Simulation summary

According to r2SCAN+rVV10, NaCl3 (space group Pnma) has an energy of formation of -1.14 eV per atom.
At the PBEsol, harmonic level, LuMg₂Ga₂ (space group I4/mmm) (element: Lu) shows a lowest optical phonon at Γ (negative if imaginary) by PBEsol of 89 cm⁻¹, a highest phonon at Γ without the LO shift by PBEsol of 317 cm⁻¹, a lowest phonon among the waves that double the cell (negative if imaginary) by PBEsol of 55 cm⁻¹, a most imaginary phonon (negative, or 0 if there is none) by PBEsol of 0 cm⁻¹, a top of the phonon spectrum by PBEsol of 331 cm⁻¹ and a mean phonon frequency by PBEsol of 162 cm⁻¹.
At the RPBE against the same mixture level, KNa(NO₂)₂ (space group C2/m) (compare: mixture) shows an energy in RPBE above the mixture of its competing phases of 2 meV per atom.
At the anisotropic Eliashberg theory in r2SCAN level, CaCuSi (space group P6̄m2) shows a superconducting temperature by anisotropic Eliashberg theory in r2SCAN of 0.1 K.